Computed values

PBE+D3(BJ) gives NbBiI (space group P3m1) a D_calc of 8.896 g/cm^3, a mean nearest-neighbour (NN) spacing of 2.866 Å, a unit-cell edge length a of 3.450 Å, a c lattice constant of 7.766 Å and a ⟨d⟩ from the Bi site to its 3 NNs of 3.045 Å.

DFT-r2SCAN gives Bi2Sc2Se3Te3 (space group Cm) (at 6 GPa) a theoretical band gap E_g of 0.0 eV.

DFT-PBE predicts that Ta3NbO10 (space group Amm2) (+1.5% uniaxial strain along [100], other dimensions held) (remark: doubtful) has a harmonic mean of the directional hole effective masses of 7.080 mₑ.

DFT-PBE predicts that rhombohedral AlB4N4P (space group R3m) has a unit-cell edge length a of 2.821 Å, a c lattice constant of 34.91 Å, a D_calc of 3.256 g/cm^3, a mean nearest-neighbour (NN) spacing of 1.631 Å, a shortest P–neighbor distance in the first coordination shell of 1.826 Å and a longest center-to-vertex distance in the P coordination polyhedron of 1.971 Å.